Computed values

Crystal & Space group & Functional & Result \\
\hline
Pb4MgTi2WO12 & I4/mmm & r2SCAN with spin–orbit coupling & spin splitting of the valence band 0.00 meV; valence-band linear Rashba/Dresselhaus spin-splitting coefficient 0.00 eV Å; CB spin splitting 0.00 meV; conduction-band spin-splitting coefficient α 0.00 eV Å \\
Ca3Zn2Si2 & C2/m & r2SCAN & Ca 3d partial density of states at the Fermi level per eV per Ca atom 0.38; Zn 3d partial density of states at the Fermi level per eV per Zn atom 0.006; Si 3p partial density of states at the Fermi level per eV per Si atom 0.36 \\